Calculated properties

We ran DLPNO-CCSD(T)/CBS//B3LYP-D4 plus ωB97M-V/SMD solvation on F⁻ attack on GeF3-H in water with cleavage of the Ge–H bond (microsolvated by 3 extra waters, 1 mol/L etchant, associative route, not the most favorable path found) (remark: this method missed its lab check; rough, as a constrained structure stands in for a saddle; ωB97M-V's barriers for Ge and SiGe are far above those from measured etch rates) and found that its Gibbs free energy barrier at 25 °C (largest rise from the reactants or any preceding minimum) is 104.7 kJ mol⁻¹. When the hydrolysis of the Ge-Ge bond in Ge(GeH3)3-GeH3 (a cluster model of germanium) in aqueous solution (alt. to lowest path found, direct mechanism with no adduct intermediate, pure H₂O, 3 additional explicit H₂O) is calculated with ωB97M-V/SMD//B3LYP-D4 (remark: this method missed its lab check; ωB97M-V's barriers for Ge and SiGe are far above those from measured etch rates), the Gibbs free energy barrier at 25 °C (largest rise from the reactants or any preceding minimum) is 199.0 kJ mol⁻¹. We ran ωB97M-V/C-PCM//B3LYP-D4 on Si–N bond cleavage by H2O, aided by H2PO4⁻(aq), in the Si(NHSiH3)2F-NHSiH3 cluster model of silicon nitride (microsolvated by 3 extra waters, 1 mol/L etchant, associative route, not the most favorable path found) (remark: this method missed its lab check; ωB97M-V's Si-N barriers are far below those from measured etch rates) and found that its Gibbs free energy barrier at 25 °C (largest rise from the reactants or any preceding minimum) is 57.2 kJ mol⁻¹. When the aqueous oxidation of the Si-Sn bond of Si(OH)3-SnH3 (a cluster model of SiGeSn) by peracetic acid (3 further explicit waters, etchant at 1 mol/L, multistep oxidation) is calculated with LC-ωPBE-D3(BJ)/SMD//B3LYP-D4 (remark: this method missed its lab check), the Gibbs free energy barrier at 25 °C (largest rise from the reactants or any preceding minimum) is 84.6 kJ mol⁻¹ and the log₁₀(k_TST/s⁻¹) per bond (25 °C, [etchant] = 1 M) is -2.0. When the aqueous cleavage of the Si-Si bond of Si(SiH3)(PH2)(OH)-SiH3 (a cluster model of silicon with phosphorus) by HF2⁻ (3 extra explicit H2O, [etchant] = 1 M, associative pathway) is calculated with ωB97M-V/C-PCM//B3LYP-D4 (remark: this method missed its lab check), the Gibbs free energy barrier at 25 °C (largest rise from the reactants or any preceding minimum) is 73.3 kJ mol⁻¹ and the log₁₀(k_TST/s⁻¹) per bond (25 °C, [etchant] = 1 M) is -0.1. We ran ωB97M-V/C-PCM//B3LYP-D4 on Si–O bond cleavage in SiF3-OSi(OH)3 (a cluster model of SiO2) by HF together with H3O⁺ in aqueous solution (extra explicit H2O: 3, etchant: 1 mol/L, preassociated, mechanism: associative) (remark: this method missed its lab check) and found that its Gibbs free energy barrier at 25 °C (largest rise from the reactants or any preceding minimum) is 57.9 kJ mol⁻¹ and its log10(k_Eyring/s⁻¹) per bond at 25 °C with 1 mol/L pre-associated etchant is 2.7. We ran ωB97M-V/C-PCM//B3LYP-D4 on Si-H bond breaking by aqueous OH⁻ etchant on silicon (Si(SiH3)2(OH)-H cluster model) (3 extra explicit H2O, [etchant] = 1 M, associative pathway) (remark: this method missed its lab check) and found that its Gibbs free energy barrier at 25 °C (largest rise from the reactants or any preceding minimum) is 49.0 kJ mol⁻¹ and its log₁₀(k_TST/s⁻¹) per bond (25 °C, [etchant] = 1 M) is 4.2. When Ge–H bond cleavage by H2O in the GeH2(SiH3)–H cluster model of SiGe in aqueous solution (3 additional explicit water molecules, pure water, direct pathway without an adduct) is calculated with PBE0-D3(BJ)/SMD//B3LYP-D4 (remark: this method missed its lab check; ωB97M-V's barriers for Ge and SiGe are far above those from measured etch rates), the Gibbs free energy barrier at 25 °C (largest rise from the reactants or any preceding minimum) is 177.4 kJ mol⁻¹ and the log₁₀(k_TST/s⁻¹) per bond (pure H₂O, 25 °C) is -18.3. We ran ωB97M-V/SMD//B3LYP-D4 on the aqueous cleavage of the Si-H bond of Si(SiH3)(CH3)(OH)-H (a cluster model of silicon with carbon) by OH⁻ (3 extra explicit H2O, [etchant] = 1 M, associative pathway) (remark: this method missed its lab check) and found that its Gibbs free energy barrier at 25 °C (largest rise from the reactants or any preceding minimum) is 53.6 kJ mol⁻¹, its log₁₀(k_TST/s⁻¹) per bond (25 °C, [etchant] = 1 M) is 3.4 and its common logarithm of the per-bond second-order rate constant k2 in L mol⁻¹ s⁻¹ (Eyring theory, 25 °C, infinite dilution) is 4.6. We ran ωB97M-V/C-PCM//B3LYP-D4 on the aqueous cleavage of the Si-Si bond of Si(AsH2)(SiH3)(OH)-SiH3 (a cluster model of silicon with arsenic) by HF (3 extra explicit H2O, [etchant] = 1 M, associative pathway) (remark: this method missed its lab check) and found that its Gibbs free energy barrier at 25 °C (largest rise from the reactants or any preceding minimum) is 107.6 kJ mol⁻¹ and its log₁₀(k_TST/s⁻¹) per bond (25 °C, [etchant] = 1 M) is -6.1. We ran PBE0-D3(BJ)/SMD//B3LYP-D4 on the Si–N bond-breaking reaction of Si(NHSiH3)3-NH2 (a cluster representing silicon nitride) with F⁻ and NH4⁺ in water (extra explicit H2O: 3, etchant: 1 mol/L, preassociated, mechanism: associative) (remark: this method missed its lab check; ωB97M-V's Si-N barriers are far below those from measured etch rates) and found that its Gibbs free energy barrier at 25 °C (largest rise from the reactants or any preceding minimum) is 49.2 kJ mol⁻¹ and its log10(k_Eyring/s⁻¹) per bond at 25 °C with 1 mol/L pre-associated etchant is 4.2. We ran ωB97M-V/C-PCM//B3LYP-D4 on the aqueous cleavage of the Si-Ge bond of Si(OSiH3)2(GeH3)-GeH3 (a cluster model of SiGe under its native oxide) by HF (3 further explicit waters, etchant at 1 mol/L, associative path) (remark: this method missed its lab check; ωB97M-V's barriers for Ge and SiGe are far above those from measured etch rates) and found that its Gibbs free energy barrier at 25 °C (largest rise from the reactants or any preceding minimum) is 85.8 kJ mol⁻¹ and its log₁₀(k_TST/s⁻¹) per bond (25 °C, [etchant] = 1 M) is -2.2. We ran ωB97M-V/C-PCM//B3LYP-D4 on HBr attack on an Al(OH)2(H2O)-SbH2 cluster representing AlSb with Al–Sb bond rupture in aqueous medium (microsolvated by 3 additional H2O, c(preassociated etchant) = 1 mol/L, entering ligand first adds to the metal center) (remark: this method missed its lab check; the metal has fewer neighbors than in many solids, so may react far more easily than its film; the metal may hold too few waters; ωB97M-V's barriers on metals are below measured ones) and found that its Gibbs free energy barrier at 25 °C (largest rise from the reactants or any preceding minimum) is 40.3 kJ mol⁻¹ and its log10(k_Eyring/s⁻¹) per bond at 25 °C with 1 mol/L pre-associated etchant is 5.7. When the aqueous reaction between the OH⁻ anion and Si(CH2SiH3)2(OH)-CH2SiH3 (a cluster analogue of SiC or SiCO) that breaks the Si–C linkage (3 extra explicit H2O, [etchant] = 1 M, associative pathway) is calculated with r2SCAN-D4/SMD//B3LYP-D4 (remark: this method missed its lab check), the Gibbs free energy barrier at 25 °C (largest rise from the reactants or any preceding minimum) is 124.5 kJ mol⁻¹ and the log₁₀(k_TST/s⁻¹) per bond (25 °C, [etchant] = 1 M) is -9.0. We ran PBE0-D3(BJ)/SMD//B3LYP-D4 on the aqueous cleavage of the Si-O bond of SiH(OSiH3)2-OSiH3 (a cluster model of hydrogen silsesquioxane) by acid hydrolysis with H3O⁺ (microsolvated by 3 extra waters, 1 mol/L etchant, associative route, not the most favorable path found) (remark: this method missed its lab check; probably too high, as the hydronium must stay beside the bond) and found that its Gibbs free energy barrier at 25 °C (largest rise from the reactants or any preceding minimum) is 92.1 kJ mol⁻¹. We ran PBE0-D3(BJ)/SMD//B3LYP-D4 on H2SO4-assisted hydrolysis of the Si–O bond in the SiO2 cluster model Si(OH)3-OSi(OH)3 in aqueous solution (extra explicit H2O: 3, etchant: 1 mol/L, preassociated, mechanism: associative) (remark: this method missed its lab check) and found that its Gibbs free energy barrier at 25 °C (largest rise from the reactants or any preceding minimum) is 76.3 kJ mol⁻¹ and its log10(k_Eyring/s⁻¹) per bond at 25 °C with 1 mol/L pre-associated etchant is -0.6. We ran r2SCAN-D4/SMD//B3LYP-D4 on hydrolysis of the Si–N bond in the silicon nitride cluster model Si(NHSiH3)2(NH2)-NH2 by water in aqueous solution (pure water, 3 explicit water molecules added, via the associative pathway) (remark: this method missed its lab check; ωB97M-V's Si-N barriers are far below those from measured etch rates) and found that its Gibbs free energy barrier at 25 °C (largest rise from the reactants or any preceding minimum) is 69.7 kJ mol⁻¹ and its log₁₀(k_TST/s⁻¹) per bond (pure H₂O, 25 °C) is 0.6. When the aqueous cleavage of the Si-O bond of Si(OSiH3)2F-OSiH3 (a cluster model of SiO2) by HCl (3 further explicit waters, etchant at 1 mol/L, its parts already together, an alternative to the lowest path found, direct path with no adduct) is calculated with r2SCAN-D4/SMD//B3LYP-D4 (remark: this method missed its lab check), the Gibbs free energy barrier at 25 °C (largest rise from the reactants or any preceding minimum) is 100.7 kJ mol⁻¹. When HF attack on a SiH3-GeH3 cluster representing SiGe with Si–Ge bond rupture in aqueous medium (3 extra explicit H2O, [etchant] = 1 M, associative pathway) is calculated with PBE0-D3(BJ)/SMD//B3LYP-D4 (remark: this method missed its lab check; ωB97M-V's barriers for Ge and SiGe are far above those from measured etch rates), the Gibbs free energy barrier at 25 °C (largest rise from the reactants or any preceding minimum) is 89.1 kJ mol⁻¹ and the log₁₀(k_TST/s⁻¹) per bond (25 °C, [etchant] = 1 M) is -2.8. We ran ωB97M-V/SMD//B3LYP-D4 on the aqueous cleavage of the Si-O bond of Si(OSi(OH)3)2(OH)-OSi(OH)3 (a cluster model of SiO2) by OH⁻ (3 further explicit waters, etchant at 1 mol/L, associative path) (remark: this method missed its lab check) and found that its Gibbs free energy barrier at 25 °C (largest rise from the reactants or any preceding minimum) is 62.8 kJ mol⁻¹, its log₁₀(k_TST/s⁻¹) per bond (25 °C, [etchant] = 1 M) is 1.8 and its common logarithm of the per-bond second-order rate constant k2 in L mol⁻¹ s⁻¹ (Eyring theory, 25 °C, infinite dilution) is 9.7. We ran ωB97M-V/C-PCM//B3LYP-D4 on breaking of the Si–O bond in the SiO2 model compound Si(OH)3-OSiH3 by ethanoic acid under aqueous conditions (3 extra explicit H2O, [etchant] = 1 M, associative pathway) (remark: this method missed its lab check) and found that its Gibbs free energy barrier at 25 °C (largest rise from the reactants or any preceding minimum) is 88.0 kJ mol⁻¹ and its log₁₀(k_TST/s⁻¹) per bond (25 °C, [etchant] = 1 M) is -2.6. We ran PBE0-D3(BJ)/SMD//B3LYP-D4 on Hf-O bond breaking by HF2⁻(aq) in HfO2 modeled as a Hf(OH)3-OHf(OH)3 cluster (microsolvated by 3 extra waters, 1 mol/L etchant, metal binds the entering ligand first) (remark: this method missed its lab check; the metal has fewer neighbors than in many solids, so may react far more easily than its film; the metal may hold too few waters; ωB97M-V's barriers on metals are below measured ones; forms with a further bridge, which can be much lower, were left out) and found that its Gibbs free energy barrier at 25 °C (largest rise from the reactants or any preceding minimum) is 43.3 kJ mol⁻¹ and its log₁₀(k_TST/s⁻¹) per bond (25 °C, [etchant] = 1 M) is 5.2. When the aqueous cleavage of the Si-Si bond of SiH2(OH)-SiF3 (a cluster model of silicon) by HF (3 further explicit waters, etchant at 1 mol/L, associative path) is calculated with ωB97M-V/SMD//B3LYP-D4 (remark: this method missed its lab check), the ΔG‡ at 25 °C (maximum rise in G from the reactants or any prior on- or off-path minimum) is 30.9 kJ mol⁻¹ and the log₁₀(k_TST/s⁻¹) per bond (25 °C, [etchant] = 1 M) is 7.4. When the aqueous cleavage of the Si-N bond of Si(NH2)2(OH)-NHSiH3 (a cluster model of silicon nitride) by HF with HCl (3 further explicit waters, etchant at 1 mol/L, its parts already together, associative path) is calculated with PBE0-D3(BJ)/SMD//B3LYP-D4 (remark: this method missed its lab check; probably overstates the barrier, as another protonated group would leave first; ωB97M-V's Si-N barriers are far below those from measured etch rates), the Gibbs free energy barrier at 25 °C (largest rise from the reactants or any preceding minimum) is 39.8 kJ mol⁻¹ and the log10(k_Eyring/s⁻¹) per bond at 25 °C with 1 mol/L pre-associated etchant is 5.8. When the aqueous cleavage of the Si-N bond of Si(NH2)2F-NHSiH3 (a cluster model of silicon nitride) by water (helped by H3PO4) (3 further explicit waters, etchant at 1 mol/L, an alternative to the lowest path found, associative path) is calculated with LC-ωPBE-D3(BJ)/SMD//B3LYP-D4 (remark: this method missed its lab check; ωB97M-V's Si-N barriers are far below those from measured etch rates), the Gibbs free energy barrier at 25 °C (largest rise from the reactants or any preceding minimum) is 99.9 kJ mol⁻¹. When the aqueous cleavage of the Si-O bond of Si(OSiH3)2(OH)-OH (a cluster model of SiO2) by HF (3 further explicit waters, etchant at 1 mol/L, associative path) is calculated with ωB97M-V/SMD//B3LYP-D4 (remark: this method missed its lab check), the Gibbs free energy barrier at 25 °C (largest rise from the reactants or any preceding minimum) is 55.4 kJ mol⁻¹, the log₁₀(k_TST/s⁻¹) per bond (25 °C, [etchant] = 1 M) is 3.1 and the common logarithm of the per-bond second-order rate constant k2 in L mol⁻¹ s⁻¹ (Eyring theory, 25 °C, infinite dilution) is 3.1. We ran r2SCAN-D4/SMD//B3LYP-D4 on HF attack on a Si(OSiH3)3-OH cluster representing SiO2 with Si–O bond rupture in aqueous medium (3 extra explicit H2O, [etchant] = 1 M, associative pathway) (remark: this method missed its lab check) and found that its Gibbs free energy barrier at 25 °C (largest rise from the reactants or any preceding minimum) is 52.5 kJ mol⁻¹ and its log₁₀(k_TST/s⁻¹) per bond (25 °C, [etchant] = 1 M) is 3.6. When the aqueous cleavage of the Si-O bond of Si(CH2Cl)(OH)2-OSiH3 (a cluster model of a low-k film or a silane's monolayer) by water (helped by H3PO4) (3 further explicit waters, etchant at 1 mol/L, associative path) is calculated with LC-ωPBE-D3(BJ)/SMD//B3LYP-D4 (remark: this method missed its lab check), the Gibbs free energy barrier at 25 °C (largest rise from the reactants or any preceding minimum) is 88.2 kJ mol⁻¹ and the log₁₀(k_TST/s⁻¹) per bond (25 °C, [etchant] = 1 M) is -2.7. When the aqueous cleavage of the Si-C bond of Si(OH)3-CH2Cl (a cluster model of a low-k film, as made or after a plasma) by HF (3 extra explicit H2O, [etchant] = 1 M, associative pathway) is calculated with r2SCAN-D4/SMD//B3LYP-D4 (remark: this method missed its lab check), the Gibbs free energy barrier at 25 °C (largest rise from the reactants or any preceding minimum) is 133.4 kJ mol⁻¹ and the log₁₀(k_TST/s⁻¹) per bond (25 °C, [etchant] = 1 M) is -10.6. When the aqueous cleavage of the Si-O bond of Si(OSi(OH)3)2F-OSi(OH)3 (a cluster model of SiO2) by H3PO4 (3 extra explicit H2O, [etchant] = 1 M, associative pathway) is calculated with r2SCAN-D4/SMD//B3LYP-D4 (remark: this method missed its lab check), the Gibbs free energy barrier at 25 °C (largest rise from the reactants or any preceding minimum) is 70.1 kJ mol⁻¹ and the log₁₀(k_TST/s⁻¹) per bond (25 °C, [etchant] = 1 M) is 0.5. When H3PO4 attack on a SiF3-OSi(OH)2F cluster representing SiO2 with Si–O bond rupture in aqueous medium (microsolvated by 3 extra waters, 1 mol/L etchant, associative route, not the most favorable path found) is calculated with PBE0-D3(BJ)/SMD//B3LYP-D4 (remark: this method missed its lab check), the Gibbs free energy barrier at 25 °C (largest rise from the reactants or any preceding minimum) is 49.1 kJ mol⁻¹. When the aqueous cleavage of the Sn-O bond of Sn(CH3)(OH)2-OSn(OH)2CH3 (a cluster model of a tin-oxo resist) by water (helped by NH3) (1 M etchant, +3 explicit H2O, hydrolytic cleavage) is calculated with PBE0-D3(BJ)/SMD//B3LYP-D4 (remark: this method missed its lab check; rough, as its top isn't a saddle; the metal has fewer neighbors than in many solids, so may react far more easily than its film; the metal may hold too few waters; ωB97M-V's barriers on metals are below measured ones; forms with a further bridge, which can be much lower, were left out), the Gibbs free energy barrier at 25 °C (largest rise from the reactants or any preceding minimum) is 20.3 kJ mol⁻¹ and the log₁₀(k_TST/s⁻¹) per bond (25 °C, [etchant] = 1 M) is 9.2.